DFT results

Within TASK, a near-interfacial O vacancy in the Al2O3/GaAs(001) heterostructure (As-terminated substrate) (located 4.0 Å into the amorphous Al2O3 film from interface 1, the upper As-terminated (001) GaAs surface, bonded to 3 Al atoms) (remark: one site in one model; not converged with the cell's size; a lower structure may be missing; the same calculation in HSE06 missed its lab check) is found to have a transition level above valence band of GaAs (+2/0) of 0.05 eV.